First-principles data

r2SCAN meta-GGA run on S at the Σ11 (113)[1-10] symmetric tilt grain boundary of fcc Cu, solute at the most compressed Cu site of the GB, 1 atom per 0.85 nm² (remark: this method missed its lab check) finished: segregation energy relative to a substitutional site in bulk Cu (negative = favorable segregation) = 0.00 eV